Simulation summary

Within RPBE, a single tungsten adatom on tungsten (110) with magnesium on a quarter of the top-layer lattice sites (remark: the same calculation in r2SCAN+rVV10 missed its lab check on metal adatoms; the added element's arrangement is assumed) is found to have an adsorption energy from the free atom (negative if bound) of -6.659 eV.